Simulation summary

Formula & Space group & System & Functional & Remark & Phonon thermal conductivity degradation (T = 300 K) [%] & 1/κ_defective − 1/κ_pristine at 300 K [m K/kW] \\
\hline
4H-SiC & P63mc & interstitial Ta, 4H polytype, charge +3, no free-carrier scattering, 1e20 defects/cm³, averaged over directions & r2SCAN + T-matrix and Boltzmann transport & this method missed its lab check on dopants that give free carriers; the defect's scattering is probably a little low & 77 & 7.8 \\
wurtzite ZnO & - & nitrogen interstitial defect, charge +1, 2 unpaired electrons, no free-carrier scattering, 1e20 defects/cm³, averaged over directions & HSE06 (partly with r2SCAN force constants) + T-matrix and Boltzmann transport & the same calculation in r2SCAN missed its lab check on dopants that give free carriers; the defect's scattering is probably a little low; leaves out scattering by the defect's spin or reorientation; from a small supercell, whose images affect the defect strongly & 25 & 6.2 \\